DFT results

AgCuZr$_{4}$ (C2/m), under uniaxial strain of +2.25% in the [010] direction, other dimensions fixed by DFT (r2SCAN) => mean distance to the nearest neighbour 2.934 Å, shortest distance from Zr to its first shell of neighbours 2.913 Å, longest distance from Zr to its first shell of neighbours 3.641 Å